We ran r2SCAN on orthorhombic Ba-Pd-Au compound Ba3PdAu3 (Imm2, #44) and found that its Ba 5d partial density of states at the Fermi level per eV per Ba atom is 0.58, its Pd 4d partial density of states at the Fermi level per eV per Pd atom is 0.14 and its Au 5d partial density of states at the Fermi level per eV per Au atom is 0.044.